Calculated properties

DFT (r2SCAN) predicts that Ti2HgH (space group P4/nmm) has a calculated density of 8.56 g/cm^3, a decomposition energy (negative if stable) of 84 meV atom⁻¹, an atomization energy per atom of 3.25 eV per atom and a DOS(E_F) of 0.48 per eV per atom. hybrid DFT (HSE06) predicts that monoclinic Hg3S2Te (space group Cc, no. 9) has a computed min. direct gap of 0.12 eV. DFT (r2SCAN) predicts that orthorhombic Hf2N2O3Ti (space group Cmc2_1, no. 36) has a calculated density of 7.65 g/cm^3, a decomposition energy (negative if stable) of 85 meV atom⁻¹ and an atomization energy per atom of 7.27 eV per atom. DFT (r2SCAN) gives the (10-12) surface plane of hexagonal Hf2SiV3 (space group P6_3/mmc, no. 194) a surface formation energy of 2.2 J/m^2. the study of doping limits (r²SCAN, against HSE06's band edges) predicts that trigonal BaCu2Mg2P4Sr2 (space group P-3, no. 147) has a p-type doping limit above the VBM of -0.89 eV and an n-type doping limit below the CBM of 0.32 eV. the study of adsorption in the RPA (on RPBE's orbitals and structures) gives the (100) surface plane of monoclinic CdHfMgPd2 (space group C2/m, no. 12) (sites: 2) a RPA energy of H at the top site relative to its most stable non-top site of 0.31 eV. r²SCAN+U gives tetragonal O6PtTi2 (space group P4_2/mnm, no. 136) an E_form of -2.4 eV per atom. r²SCAN+rVV10 gives AgMo7Te3Se11 (space group R3) a magnetic moment of 0.0 μB/atom. DFT (r2SCAN) gives AcAsS (space group Pnma) a K_0 of 67 GPa. DFT (r2SCAN) predicts that the (112) surface of KNiIn4 (space group Cmcm) (no spin) has a vacuum work function of 3.3 eV. DFT (r2SCAN) gives the (112) surface of LuAsO4 (space group I41/a) a surface formation energy of 1.2 J/m^2. hybrid DFT (HSE06) predicts that tetragonal In20IrSb19 (space group I-4, no. 82) has a computed band-gap energy of 1.0 eV.